Calculations on an O atom (bonded to 1 In and 2 Ga; 3.82 Å from the defect) at an O vacancy holding one H (charge -1; as H on metal; the missing O was bonded to 1 Ga and 2 Zn; nearest metals Zn at 1.8 Å, Zn at 2.5 Å, Ga at 2.7 Å, Zn at 3.4 Å and Ga at 3.8 Å) in amorphous InGaZnO<sub>4</sub> with a low mass density of 5.53 g cm⁻³ with r2SCAN (remark: such values missed their lab check; a learned potential made the glass; metals trap two of the electrons, and in HSE06 such forms are almost never as stable as charge +1) yield a quadrupole coupling C_Q of ¹⁷O of 5.25 MHz and a field-gradient asymmetry η of 0.34. With rev-vdW-DF2//r2SCAN+rVV10, we obtain for the etch step (*O)2SiF2 + HCl(g) → (*O)SiClF2 + *OH (HCl breaking the Si-O back bond) on (0001) face of alpha-quartz SiO<sub>2</sub> bearing 9.7 fluorine atoms per square nanometer (1.44 nm² surface cell) (remark: not checked against measurements) an adsorption energy before reaction (negative if bound) of -0.17 eV, a reaction energy (from the separated reactants to the product) of 0.60 eV and a reaction energy (from the separated reactants to the product, at the best site found) of 0.16 eV. Calculations on the reaction [CH3O3S]* + HfCl4 → Cl* + [CH3O3S]HfCl3* at a full inhibitor layer of methanesulfonic acid (bound by MeSO3H → CH3SO3* + ½ H2; 5.7 per nm²), less one molecule per cell, on clean Ru(0001) (1.57 nm² supercell) with r2SCAN+rVV10 (remark: not checked against measurements) yield a reaction energy (from the separated reactants to the adsorbed products) of -1.96 eV. With r2SCAN on HSE06 geometries, we obtain for a missing Zr atom in monoclinic ZrO<sub>2</sub> (charge -1, spin 1/2, about C1 symmetry, nucleus: Zr with 7 O at 2.06 to 2.28 Å, 5.8 Å from the atom with the most spin) (remark: the state is in doubt) a quadrupole coupling eQVzz/h of ⁹¹Zr of -25.9 MHz and a net spin on the atom (in its Voronoi cell) of 0.000 electrons.